Simulation summary

Zn4Sn2Te3Se3 [C2/m, #12] was studied in HSE06, where its calculated band gap equals 0.3 eV. Pd3Ta2S8 [P-3m1] was studied in LC-ωPBE, where its calculated band gap equals 6.6 eV. Within HSE06, Mn2Zr2CSn2 [I4/mmm, #139] (on the lattice of Mn2Zr2CGe2) is found to have a calculated band gap of 0.0 eV. magnesium iron hexahydride (Mg2FeH6) [Fm-3m, #225] (+4.5% shear strain between [110] and [001]) was studied in PBEsol, where its calculated band gap equals 1.8 eV. MgCdZnSe3 [Imm2, #44] was studied in M06-SX, where its calculated band gap equals 2.5 eV. HfPd4Zn [F-43m, #216] was studied in OFR2, where its calculated band gap equals 0.0 eV. Within HSE06, In4GaAs4P [R3m] is found to have a calculated band gap of 0.4 eV. Within OFR2, Sr2PtNiO6 [R-3, #148] (remark: doubtful: the gap is so narrow that the bands may be crossed or inverted) is found to have a calculated band gap of 0.0 eV. Within TPSS, CuAlOSe [P4/nmm, #129] (at 0.5 GPa) is found to have a calculated band gap of 0.0 eV. Within r2SCAN, Pb3GeO5 [P-43m, #215] is found to have a calculated band gap of 1.9 eV. wolframite-type magnesium tungsten oxide (+1% biaxial strain in the (001) plane, other dimensions held) was studied in r2SCAN, where its calculated band gap equals 3.7 eV. In the lab, unstrained MgWO4 (wolframite, P2/c) shows a band gap of 4.06 eV (direct, optical absorption). Ag2SnWO6 [R3, #146] was studied in LDA, where its calculated band gap equals 1.2 eV.